Simulation summary

With r²SCAN+rVV10, we obtain for monoclinic (P21/c) HfO2 with Ca on 6.25% of the cation sites and W on 6.25% of the cation sites (stress-free, one quasi-random Hf28Ca2W2O64 cell) an average transverse effective charge Z*_T of Ca of 2.55 e, an average transverse effective charge Z*_T of Hf of 5.17 e, an average transverse effective charge Z*_T of W of 6.76 e and an average transverse effective charge Z*_T of O of -2.55 e.